{"formula": "ternary skutterudite Ge₃Ir₂Se₃", "xc": "r2SCAN+rVV10", "net magnetic moment μ [μ_B/atom]": 0.00}
{"formula": "Mo₂MnB₂", "sg": "P4/mbm, #127", "xc": "DFT-r2SCAN", "net magnetic moment μ [μ_B/atom]": 0.00}
{"formula": "CaMgMn2O4", "sg": "Cmmm", "xc": "DFT-r2SCAN", "net magnetic moment μ [μ_B/atom]": 0.00}
{"formula": "RuRh₃In₄", "sg": "Im3̄m, #229", "xc": "r2SCAN+rVV10", "net magnetic moment μ [μ_B/atom]": 0.00}
{"formula": "ordered CuIn₁.₅Al₀.₅", "sg": "P4̄m2, #115", "xc": "DFT-r2SCAN", "net magnetic moment μ [μ_B/atom]": 0.00}
{"formula": "Co2H", "sg": "P-3m1", "xc": "DFT-r2SCAN", "net magnetic moment μ [μ_B/atom]": 1.12}
{"formula": "TiVC₂", "sg": "Pmmn, #59", "xc": "DFT-r2SCAN", "net magnetic moment μ [μ_B/atom]": 0.00}
{"formula": "KAlH4", "sg": "Pnma", "xc": "r2SCAN+rVV10", "net magnetic moment μ [μ_B/atom]": 0.00}